First-principles data

Q: What does DFT (r2SCAN) give for Hg$_{2}$PbF$_{6}$ in I4/mmm?
A: The lowest optical phonon frequency is 32 cm-1 and the width of the negative-permittivity region between 30 and 330 cm⁻¹ is 161 cm-1.

Q: What does r2SCAN+rVV10 give for SnMgNa$_{2}$Te$_{4}$ in I-42m?
A: The lowest optical phonon frequency is 52 cm-1, the highest optical phonon frequency for q → 0 including the nonanalytic term is 276 cm-1 and the frequency of Na vibrating in phase with its periodic images is 89 cm-1.

Q: What does r2SCAN+D4 give for TiS$_{2}$C$_{2}$N$_{2}$Cl$_{2}$ in P2$_{1}$/c?
A: The lowest optical phonon frequency is 38 cm-1, the highest optical phonon frequency for q → 0 including the nonanalytic term is 2169 cm-1, the summed width of the hyperbolic frequency windows is 295 cm-1 and the wavenumber of the lowest infrared-active vibration is 61 cm-1.

Task: estimate the DFT (r2SCAN) result for NiLiAs in Pnma.
Answer: lowest optical phonon frequency 68 cm-1, highest zone-centre vibrational wavenumber excluding the longitudinal-optical (LO) shift 434 cm-1 and RMS phonon frequency 258 cm-1

Q: What does r2SCAN+rVV10 give for terbium metaborate (TbB$_{3}$O$_{6}$) in C2/c?
A: The lowest optical phonon frequency is 104 cm-1, the highest optical phonon frequency for q → 0 including the nonanalytic term is 1597 cm-1, the summed width of the hyperbolic frequency windows is 779 cm-1 and the wavenumber of the lowest infrared-active vibration is 154 cm-1.

Task: estimate the r2SCAN+rVV10 result for Li$_{5}$KSe$_{3}$ in Amm2.
Answer: lowest optical phonon frequency 75 cm-1, highest optical phonon frequency for q → 0 including the nonanalytic term 457 cm-1 and summed width of the hyperbolic frequency windows 165 cm-1

Q: What does r2SCAN+rVV10 give for dipotassium pentafluoroaluminate (K$_{2}$AlF$_{5}$) in P4/mmm?
A: The lowest optical phonon frequency is 103 cm-1, the highest optical phonon frequency for q → 0 including the nonanalytic term is 706 cm-1, the summed width of the hyperbolic frequency windows is 241 cm-1 and the wavenumber of the lowest infrared-active vibration is 103 cm-1.

Task: estimate the r2SCAN+rVV10 result for lead dibromide (PbBr$_{2}$) in P-62m.
Answer: lowest optical phonon frequency -35 cm-1 and highest phonon frequency 159 cm-1

Q: What does r2SCAN+rVV10 give for ZrRb$_{2}$S$_{4}$ in Pbca?
A: The lowest optical phonon frequency is 23 cm-1 and the highest optical phonon frequency for q → 0 including the nonanalytic term is 494 cm-1.

Task: estimate the r2SCAN+rVV10 result for RbSbTe$_{2}$ in Fd-3m.
Answer: lowest optical phonon frequency -40 cm-1 and highest optical phonon frequency for q → 0 including the nonanalytic term 146 cm-1

Q: What does r2SCAN+rVV10 give for tantalum oxide triiodide (TaOI$_{3}$) in C2/m?
A: The lowest optical phonon frequency is 31 cm-1 and the highest optical phonon frequency for q → 0 including the nonanalytic term is 669 cm-1.

Q: What does DFT (r2SCAN) give for Ni$_{4}$SrLiP$_{4}$ in P4/mmm?
A: The lowest optical phonon frequency is 69 cm-1, the highest zone-centre vibrational wavenumber excluding the longitudinal-optical (LO) shift is 446 cm-1 and the RMS phonon frequency is 241 cm-1.

Q: What does r2SCAN+rVV10 give for NbO$_{4}$Cl in P2$_{1}$?
A: The lowest optical phonon frequency is 57 cm-1, the highest optical phonon frequency for q → 0 including the nonanalytic term is 933 cm-1, the summed width of the hyperbolic frequency windows is 658 cm-1 and the wavenumber of the lowest infrared-active vibration is 57 cm-1.

Q: What does r2SCAN+rVV10 give for rock-salt thallous chloride?
A: The lowest optical phonon frequency is 85 cm-1 and the highest optical phonon frequency for q → 0 including the nonanalytic term is 167 cm-1.

Q: What does r2SCAN+rVV10 give for Cs2Pd3S4 in Fmmm?
A: The lowest optical phonon frequency is 55 cm-1 and the highest optical phonon frequency for q → 0 including the nonanalytic term is 358 cm-1.

Q: What does r2SCAN+rVV10 give for Al$_{2}$NaKSe$_{4}$ in I422?
A: The lowest optical phonon frequency is 46 cm-1, the highest optical phonon frequency for q → 0 including the nonanalytic term is 411 cm-1 and the frequency of Na vibrating in phase with its periodic images is 94 cm-1.